Computed values

crystal & case & method & remark & length of the new Mo-O bond in the product [angstrom] \\
\hline
aminated (001) surface of monoclinic HfO₂ with bridging NH₂ and OH densities of 3.8 and 3.8 nm⁻², respectively & reaction O-H* + MoO2Cl2 → O-MoO2Cl* + HCl, supercell area of 1.06 nm² & r²SCAN+rVV10 & the slab has a lower form & 2.22 \\
amorphous Ta₂O₅ surface bearing 4.7 OH groups per nm² & reaction O-H* + MoCp2H2 → O-MoH2(C5H5)* + CpH (MoCp2H2 = bis(cyclopentadienyl)dihydridomolybdenum), supercell area of 1.27 nm² & r²SCAN+rVV10 & one patch of a glass that a learned potential made; the slab has a lower form & 1.85 \\
Si₀.₅Ge₀.₅(100) with Si–Ge dimers each carrying OH on the Si and H on the Ge, the OH alternating sides along the row & reaction O-H* + MoO2Cl2 → O-MoO2Cl* + HCl, supercell area of 1.22 nm² & r²SCAN+rVV10 & one random arrangement of the alloy & 1.84 \\
OH-terminated α-cristobalite SiO₂(101) (single silanols, 4.9 OH/nm²) & reaction Mo(PhEt)2 → Mo(PhEt)* + PhEt (Mo(PhEt)2 = bis(ethylbenzene)molybdenum), supercell area of 1.63 nm² & r²SCAN+rVV10 & - & 2.29 \\
OH/H-terminated Si(100)-(2×1) (one of each per dimer, all OH on the same side of the dimer row) & reaction O-H* + MoCl5 → O-MoCl4* + HCl, supercell area of 1.18 nm² & r²SCAN+rVV10 & other bonds change too & 2.37 \\
hydroxylated rutile SnO₂(110) (4.7 terminal and 4.7 bridging OH per nm²) & reaction O-H* + MoOCl4 → O-MoOCl3* + HCl, supercell area of 1.29 nm² & r²SCAN+rVV10 & other bonds change too; sensitive to the slab's thickness & 1.77 \\
Cu₂O(100) model of the Cu native oxide, with 5.6 bridging OH sites per nm² & reaction O-H* + MoO2(acac)2 → O-MoO2(acac)* + Hacac (MoO2(acac)2 = bis(acetylacetonato)dioxomolybdenum), supercell area of 1.43 nm² & r²SCAN+rVV10 & - & 1.86 \\
a-WO₃ surface (4.1 OH nm⁻²) representing the native oxide of tungsten & reaction O-H* + Mo(NMe2)4 → O-Mo(NMe2)3* + HNMe2 (Mo(NMe2)4 = tetrakis(dimethylamido)molybdenum), supercell area of 1.46 nm² & r²SCAN+rVV10 & one patch of a glass that a learned potential made & 1.87 \\
amorphous MoO₃ surface bearing 4.1 OH groups per square nanometer, a model of the native oxide on Mo metal & reaction O-H* + Mo(MeCp)(CO)2(NO) → O-Mo(CO)2(NO)* + MeCpH (Mo(MeCp)(CO)2(NO) = dicarbonyl(methylcyclopentadienyl)(nitrosyl)molybdenum), supercell area of 1.46 nm² & r²SCAN+rVV10 & a structure isn't fully relaxed; one patch of a glass that a learned potential made & 2.08 \\